First-principles data

## amorphous SiO2 with 4.1 OH groups/nm², surface O atom (bonded to Si, and to Hf of the adsorbate; 0.4 Å below the adsorbate-free surface's top heavy atom; one of 2 alike) beside the adsorbed product of the step (O)2Hf(NEtMe)2* + H2O → (O)2Hf(NEtMe)(OH)* + HNEtMe (earlier: Hf(NEtMe)4 binds at O-H and loses NEtMe as HNEtMe, then the grafted group loses NEtMe as HNEtMe to another O-H), coverage 0.69 per nm²
PBEsol ΔSCF on r2SCAN+rVV10 geometries results
remark: its lab check passed, but had no case like this; one small patch, and a learned potential made the glass; the surface is metastable, as it has a lower form; the product may have lower forms
core-level O 1s binding energy (from the vacuum level of the adsorbate-free surface, calibrated to one measured line): 537.02 eV
core-level O 1s binding-energy shift (relative to the substrate's own line): -1.14 eV

## hydroxyl-covered (0001) face of alpha-Al2O3 bearing 15.3 bridged OH groups per square nanometre, O atom (in C2H6AlO3; bonded to 2 O) of the adsorbed product of the step O-AlMe2* + O3 → O-AlMe(OOOMe)* (earlier: AlMe3 monomer binds at O-H and loses Me as CH4), coverage 0.73 per nm²
PBEsol ΔSCF on r2SCAN+rVV10 geometries results
remark: its lab check passed, but had no case like this; the product may have lower forms; less sure, as electrons probably drifted into a level that the hole pulls down
core-level O 1s binding energy (from the vacuum level of the adsorbate-free surface, calibrated to one measured line): 538.56 eV
core-level O 1s binding-energy shift (relative to the substrate's own line): 4.21 eV

## amorphous HfO2 with 6.7 OH per nm², surface O atom (bonded to H and Hf, and to Hf of the adsorbate; 0.1 Å above the adsorbate-free surface's top heavy atom) beside reacted HfCp(NMe2)3 (split into C9H17HfN2 (on O) and C2H7N (with H from the slab, with no bond to the surface)), coverage 0.84 per nm²
PBEsol ΔSCF on r2SCAN+rVV10 geometries results
remark: its lab check passed, but had no case like this; one small patch, and a learned potential made the glass; other products may be lower
core-level O 1s binding energy (from the vacuum level of the adsorbate-free surface, calibrated to one measured line): 536.05 eV
core-level O 1s binding-energy shift (relative to the substrate's own line): 1.54 eV

## p(2×1)-O/Mo(110) (0.5 ML, threefold hollow), surface O atom (bonded to 3 Mo, and to Al of the adsorbate; 0.2 Å above the adsorbate-free surface's top heavy atom) beside intact adsorbed AlCl3, coverage 0.89 per nm²
RPBE ΔSCF on r2SCAN+rVV10 geometries results
remark: its lab check passed, but had no case like this; at best metastable, as a reacted form is lower
core-level O 1s binding energy (from the Fermi level, calibrated to one measured line): 531.07 eV

## amorphous InGaZnO4 with 6.9 OH groups/nm², surface O atom (bonded to H and Ga, and to In of the adsorbate; 0.8 Å above the adsorbate-free surface's top heavy atom) beside intact adsorbed InCp, coverage 0.86 per nm²
PBEsol ΔSCF on r2SCAN+rVV10 geometries results
remark: its lab check passed, but had no case like this; one small patch, and a learned potential made the glass; the surface is metastable, as it has a lower form; partly dissociated, with a bond stretched by over 18%
core-level O 1s binding energy (from the vacuum level of the adsorbate-free surface, calibrated to one measured line): 536.40 eV
core-level O 1s binding-energy shift (relative to the substrate's own line): 1.76 eV

## H-covered Ru(0001) (θ = 1 ML, fcc sites), O atom (in H2O2; bonded to H and O, and to Ru of the surface) of reacted O3 (split into H2O2 (with H2 from the slab, on Ru) and O (on Ru)), coverage 0.99 per nm²
RPBE ΔSCF on r2SCAN+rVV10 geometries results
remark: other products may be lower
core-level O 1s binding energy (from the Fermi level, calibrated to one measured line): 532.84 eV

## Ir(111)-(2×2) with 0.25 ML of O in fcc sites, surface O atom (bonded to 3 Ir, and to W of the adsorbate; 0.1 Å above the adsorbate-free surface's top heavy atom) beside reacted W(CO)6 (split into C4O4W (on Ir and O) and 2 × CO (on Ir)), coverage 0.98 per nm²
RPBE ΔSCF on r2SCAN+rVV10 geometries results
remark: its lab check passed, but had no case like this; other products may be lower
core-level O 1s binding energy (from the Fermi level, calibrated to one measured line): 530.31 eV

## hydroxyl-covered wurtzite-type ZnO(0001) bearing 5.6 bridge-bonded OH groups per square nanometer, surface O atom (bonded to H and Zn; accepting an H bond from O; 0.6 Å above the adsorbate-free surface's top heavy atom) beside the adsorbed product of the step O-H* + HfCl4 → O-HfCl3* + HCl, coverage 0.92 per nm²
HSE06 ΔSCF on r2SCAN+rVV10 geometries results
remark: its lab check passed, but had no case like this; the slab has an unscreened polarization field; the slab's own field lowers the top's lines by roughly 0.2 eV against the substrate's; the product may have lower forms
core-level O 1s binding energy (from the vacuum level of the adsorbate-free surface, calibrated to one measured line): 533.91 eV
core-level O 1s binding-energy shift (relative to the substrate's own line): 0.80 eV

## TiN(111), with a full layer of O in the places of the next N, surface O atom (bonded to 3 Ti; level with the surface's top heavy atom; one of 12 alike)
RPBE ΔSCF on r2SCAN+rVV10 geometries results
remark: its lab check passed, but had no case like this; an idealized termination
core-level O 1s binding energy (from the Fermi level, calibrated to one measured line): 529.89 eV

## bare Cu(111), O atom (in C5CrO5; bonded to C; one of 5 alike) of reacted Cr(CO)6 (split into C5CrO5 (on Cu) and CO (on Cu)), coverage 1.14 per nm²
r2SCAN ΔSCF on r2SCAN+rVV10 geometries results
remark: its lab check passed, but had no case like this; other products may be lower
core-level O 1s binding energy (from the Fermi level, calibrated to one measured line): 532.19 eV

## ZrO2(-111) (monoclinic, hydroxylated, bridging OH at 4.5 nm⁻²), surface O atom (bonded to 2 H and Zr; donating an H bond to O; 0.9 Å above the adsorbate-free surface's top heavy atom) beside reacted CF3COOH (split into C2F3O2 (on Zr) and H (on O)), coverage 0.75 per nm²
HSE06 ΔSCF on r2SCAN+rVV10 geometries results
remark: its lab check passed, but had no case like this; other products may be lower
core-level O 1s binding energy (from the vacuum level of the adsorbate-free surface, calibrated to one measured line): 538.40 eV
core-level O 1s binding-energy shift (relative to the substrate's own line): 3.77 eV

## pristine NiAl(110), O atom (bonded to H and C, and to Al of the surface) of intact adsorbed EtOH, coverage 1.08 per nm²
RPBE ΔSCF on r2SCAN+rVV10 geometries results
remark: its lab check passed, but had no case like this
core-level O 1s binding energy (from the Fermi level, calibrated to one measured line): 533.84 eV

## gaseous tetramethoxozirconium (Zr(OMe)4), O atom (bonded to C and Zr; one of 4 alike), isolated molecule
PBEsol ΔSCF on r2SCAN+rVV10 geometries results
remark: its lab check passed, but lacked some of these elements
core-level O 1s binding energy (from the vacuum level, calibrated to one measured line): 536.89 eV
core-level O 1s binding-energy shift (relative to O bonded to 2 H in gaseous H2O): -3.01 eV